Calculated properties

bare Ta(110) slab, surface Ta atom (bonded to 2 H and 10 Ta, and to Si of the adsorbate; 0.1 Å above the adsorbate-free surface's top heavy atom; one of 2 alike) beside reacted trisilylamine (split into H3NSi3 (on Ta) and 6 × H (on Ta)), coverage 0.81 per nm²
functional: r²SCAN on r²SCAN+rVV10 geometries
remark: other products may be lower
Ta Bader charge (ground state): 0.46 e
q_Bader(Ta) with the core hole (hole charge included): -0.32 e
full span of initial-state Ta 4f7/2 XPS shifts within the set of like atoms (highest − lowest): 0.16 eV